DFT results

With rev-vdW-DF2, we obtain for CH₃C(C)CHCCH₃(ads) on Ru(0001) a net Bader charge of the adsorbate of -0.81 e, a work function shift on adsorption at 1 adsorbate per 1.02 nm² of -0.87 eV and a highest harmonic wavenumber of the adsorbate of 3007 cm⁻¹.